* Im-3m Ta(110) on P63/mmc Li3P(0001): r2SCAN+rVV10 (remark: this method failed a lab check: work of separation) work of separation 1.33 J/m²
* TiS2(0001) on a GaAs(100) substrate: r2SCAN+rVV10 work of separation 0.439 J/m², minimum interfacial distance 2.40 angstrom, interface dipole potential step ΔV 1.10 eV
* PdSi(011) on a Ge4As2Te7(0001) substrate: r2SCAN+rVV10 (remark: this method failed a lab check: work of separation) work of separation 0.794 J/m²
* Pd3S(111) on an Au(111) substrate: r2SCAN+rVV10 work of separation 2.70 J/m², minimum interfacial distance 2.67 angstrom, contact potential difference -0.579 eV